formula; space group; system; theory; remark; result
NiCuSe2S2; P2/m; +1.5% uniaxial strain along [001], other dimensions held; PBEsol; -; "electronic density of states near the Fermi level (within about 0.2 eV) 0.549 states/eV per atom; strain energy per atom 1.426 meV per atom; σ (uniaxial, tension positive) 2.002 GPa"
PtAgIr3; R3m; on the lattice of PtAgCu3; r2SCAN+rVV10; -; electronic density of states near the Fermi level (within about 0.2 eV) 0.926 states/eV per atom
ScGe2InTe5; P3m1; -; PBEsol; doubtful; electronic density of states near the Fermi level (within about 0.2 eV) 0.148 states/eV per atom
WC-type molybdenum phosphide; -; +2% equibiaxial strain in (0001); LAK; -; "electronic density of states near the Fermi level (within about 0.2 eV) 0.415 states/eV per atom; mean Fermi velocity ⟨vF⟩ 5.802 10⁵ m/s"